With PBE+D3, we obtain for InGa3Al2N6 [P3m1] a calculated bandgap energy of 0.93 eV.
When unstrained MnF2 (rutile, P42/mnm) is measured, the band gap is 9.0 eV. Calculations on MnF2 [P42/mnm, No. 136] (with the lattice vectors of NiF2) with PBE yield a calculated minimum direct band gap of 2.061 eV.